Computed values

Q: What does HSE give for an interstitial Co atom (Co_i) in baddeleyite-type hafnium dioxide (charge 0, spin 1/2, about C1 symmetry, nucleus: O with 1 Co at 2.16 Å and 4 Hf at 2.18 to 2.29 Å, 2.16 Å from the atom with the most spin)?
A: The isotropic part of the ¹⁷O hyperfine tensor is -35.9 MHz, the electron–nuclear dipolar coupling constant T for ¹⁷O (A∥ = A_iso + 2T) is -6.51 MHz, the ¹⁷O quadrupolar coupling constant CQ is -1.30 MHz, the η_EFG is 0.55, the integrated spin magnetization in the atom's Voronoi volume is 0.027 electrons and the atomic s spin population ρs (PAW sphere) is 0.004 electrons.

Task: estimate the DD-PBE0 on HSE06 geometries result for the vacancy-Li pair (V_Si–Li_i) in α-quartz silicon(IV) oxide (charge -2, spin 1/2, about C1 symmetry, nucleus: O with 2 Si at 1.60 to 1.65 Å, 4.83 Å from the atom with the most spin) (remark: HSE06, which gave the structure, may spread the hole too far).
Answer: isotropic part of the ¹⁷O hyperfine tensor -3.04 MHz, electron–nuclear dipolar coupling constant T for ¹⁷O (A∥ = A_iso + 2T) -1.43 MHz, ¹⁷O quadrupolar coupling constant CQ -5.68 MHz and integrated spin magnetization in the atom's Voronoi volume 0.007 electrons

Task: estimate the r2SCAN on HSE06 geometries result for an interstitial F atom (F_i) in bixbyite indium sesquioxide (charge 0, spin 1/2, about C1 symmetry, nucleus: O with 4 In at 2.14 to 2.23 Å, 2.67 Å from the atom with the most spin) (remark: in a test radical the isotropic part was over 25% off the all-electron value).
Answer: isotropic part of the ¹⁷O hyperfine tensor -15.0 MHz and electron–nuclear dipolar coupling constant T for ¹⁷O (A∥ = A_iso + 2T) -14.6 MHz

Task: estimate the PBEsol on HSE06 geometries result for Pt substituting for Ga (Pt_Ga) in indium gallium zinc oxide [P2/m, #10] (Ga and Zn ordered in rows, charge +2, spin 1/2, about C1 symmetry, nucleus: O with 1 Pt at 1.91 Å, 1 Ga at 1.93 Å and 1 Zn at 2.11 Å, 1.91 Å from the atom with the most spin).
Answer: isotropic part of the ¹⁷O hyperfine tensor -24.7 MHz, electron–nuclear dipolar coupling constant T for ¹⁷O (A∥ = A_iso + 2T) -17.4 MHz, ¹⁷O quadrupolar coupling constant CQ 9.25 MHz and integrated spin magnetization in the atom's Voronoi volume 0.105 electrons

Q: What does DD-PBE0 on HSE06 geometries give for the Cl-vacancy pair (Cl_O–V_Al) in α-aluminium oxide (charge -1, spin 1/2, about C1 symmetry, nucleus: O with 3 Al at 1.88 to 1.95 Å, with the most spin)?
A: The isotropic part of the ¹⁷O hyperfine tensor is -64.8 MHz, the electron–nuclear dipolar coupling constant T for ¹⁷O (A∥ = A_iso + 2T) is -126 MHz, the ¹⁷O quadrupolar coupling constant CQ is -13.4 MHz and the integrated spin magnetization in the atom's Voronoi volume is 0.805 electrons.

Task: estimate the r2SCAN on HSE06 geometries result for Ge substituting for Zr (Ge_Zr) in monoclinic zirconium oxide (charge -1, spin 1/2, about C1 symmetry, nucleus: O with 3 Zr at 2.10 to 2.20 Å, 2.47 Å from the atom with the most spin) (remark: this charge is never the stable one; in a test radical the isotropic part was over 25% off the all-electron value).
Answer: isotropic part of the ¹⁷O hyperfine tensor -36.1 MHz and electron–nuclear dipolar coupling constant T for ¹⁷O (A∥ = A_iso + 2T) -7.73 MHz

Q: What does r2SCAN on HSE06 geometries give for Zn substituting for Ga (Zn_Ga) in β-gallia [C2/m, #12] (charge 0, spin 1/2, on the Ga site with 4 O at a mean 1.84 Å, about Cs symmetry, nucleus: O with 1 Zn at 2.02 Å and 2 Ga at 2.04 to 2.05 Å, with the most spin) (remark: in a test radical the isotropic part was over 25% off the all-electron value)?
A: The isotropic part of the ¹⁷O hyperfine tensor is -93.7 MHz and the electron–nuclear dipolar coupling constant T for ¹⁷O (A∥ = A_iso + 2T) is -112 MHz.

Q: What does PBEsol on HSE06 geometries give for a vacancy of Zn in wurtzite ZnO [P63mc] (charge +1, spin 3/2, about C3v symmetry, nucleus: O with 3 Zn at 2.00 to 2.01 Å, with the most spin, mean of 3 alike)?
A: The isotropic part of the ¹⁷O hyperfine tensor is -5.82 MHz, the electron–nuclear dipolar coupling constant T for ¹⁷O (A∥ = A_iso + 2T) is -17.8 MHz, the ¹⁷O quadrupolar coupling constant CQ is -2.51 MHz and the integrated spin magnetization in the atom's Voronoi volume is 0.428 electrons.

Q: What does r2SCAN on HSE06 geometries give for Ge on Ti's site in anatase TiO2 [I41/amd] (charge +1, spin 1/2, about Cs symmetry, nucleus: O with 1 Ge at 1.88 Å and 2 Ti at 1.93 to 2.04 Å, 2.64 Å from the atom with the most spin, mean of 2 alike) (remark: in a test radical the isotropic part was over 25% off the all-electron value)?
A: The isotropic part of the ¹⁷O hyperfine tensor is -10.0 MHz and the electron–nuclear dipolar coupling constant T for ¹⁷O (A∥ = A_iso + 2T) is -9.37 MHz.

Q: What does PBEsol on HSE06 geometries give for N substituting for O (N_O) in ordered Hf0.5Zr0.5O2 [Pc, #7] (polar orthorhombic phase, Hf and Zr in alternate (001) planes, charge 0, spin 1/2, on the O site with 2 Hf and 1 Zr at a mean 2.11 Å, about C1 symmetry, nucleus: O with 2 Hf at 2.04 to 2.16 Å and 1 Zr at 2.15 Å, 2.67 Å from the atom with the most spin) (remark: this charge is never the stable one)?
A: The isotropic part of the ¹⁷O hyperfine tensor is -12.3 MHz, the electron–nuclear dipolar coupling constant T for ¹⁷O (A∥ = A_iso + 2T) is -9.75 MHz, the ¹⁷O quadrupolar coupling constant CQ is 1.49 MHz and the integrated spin magnetization in the atom's Voronoi volume is 0.061 electrons.